DFT results

At the HSE06+BSE level, BaSiP2O8 (space group C2/m) (uniaxial [010] strain of -3%, laterally clamped) shows a refractive index n at 589 nm with electron-hole interaction of 1.735.
At the PET-OMAD-S (machine-learned potential) level, LiIn2SbTe2 (space group I-4m2) shows a lowest Γ-point phonon frequency excluding acoustic modes (imaginary reported as negative) of 37.90 1/cm.
In the lab, TiS2 (P-3m1) shows a band gap of 0.2 eV (approximate, degenerate semiconductor). According to HSE06+D3(BJ), 1T-TiS2 has a calculated bandgap of 0.4 eV.
According to DFT-HSE06, LaCuSnS3 (space group P21/m) (remark: doubtful: this method may have relaxed the cell to another structure than the given one) has a cell volume per atom of 25 A^3/atom.